Bi1 S3 Sb1 (Pnma), electrons by HSE06 + spin-orbit coupling → S (900 K, doping 1e+18 cm⁻³) -603 uV/K, S (900 K, doping 1e+19 cm⁻³) -406 uV/K, S (900 K, doping 1e+20 cm⁻³) -212 uV/K, S (900 K, doping 1e+21 cm⁻³) -51 uV/K